## nitrogen incorporated in place of oxygen in an amorphous InGaZnO4 network quenched at 270 kelvin per picosecond, Fermi level at the conduction band minimum, against ½N2 and ½O2
HISS results
remark: a learned potential made the glass; not checked against measurements, and a related check on crystals missed; a single hole may be bound too weakly
SD of E_form over sites (charge state 0): 0.26 eV